[TASK] NaAuH2 (space group R-3m) (remark: doubtful): direction-averaged hole mass m_h (harmonic mean) = 0.752 m0
[DFT (PBEsol)] PtCu2Al (space group P4/mmm): θ_D^el = 344.8 K